Simulation summary

RPBE on r2SCAN geometries gives Ca in solid solution in WN (tungsten mononitride) (Pm-3m, no. 221) (chemical potentials bounded by the elemental phases or spontaneous vacancy formation, competing compounds not considered) (remark: not checked against measurements) an equilibrium activation energy of diffusion as an interstitial, from its most stable site (W-rich) of 6.36 eV and an equilibrium activation energy of diffusion as an interstitial, from its most stable site (N-rich) of 6.36 eV. RPBE on r2SCAN geometries gives V in solid solution in NiSi2 (nickel disilicide) (Fm-3m, no. 225) (chemical potentials bounded by the elemental phases or spontaneous vacancy formation, competing compounds not considered) (remark: not checked against measurements; this route is in doubt) an equilibrium activation energy of diffusion as an interstitial, from its most stable site (Ni-rich) of 4.94 eV and an equilibrium activation energy of diffusion as an interstitial, from its most stable site (Si-rich) of 4.94 eV.